First-principles data

compound & space group & system & functional & result & experiment \\
\hline
L12 CuAu3 & - & - & MACE-MPA-0 (machine-learned potential) & formation energy from the elements -0.01 eV/atom & CuAu3 (phase not stated): formation enthalpy -16.1 kJ/mol (298 K) \\
BiPO5 & Cc, #9 & Ge incorporated on the Bi sublattice, 1-in-6 replacement & DFT-PBEsol & cell spin magnetic moment 0.986 μ_B; maximum site-projected spin moment 0.171 μ_B & - \\